{"compound": "ZnAlAsS", "space_group": "R3m", "system": "Mg on Al's site, in the growth that favours it most", "method": "r2SCAN with HSE06 band edges", "ΔHf (EF = E_VBM + Eg/2) [eV]": 1.09}
{"compound": "SnPt2S6", "space_group": "C2/m, No. 12", "system": "missing sulfur atom (v_S), site 4i at 0.33 0 0.9, in the growth that favours it most", "method": "r2SCAN+rVV10 with HSE06 band edges", "remark": "further charges may be stable", "ΔHf (EF = E_VBM + Eg/2) [eV]": 2.07}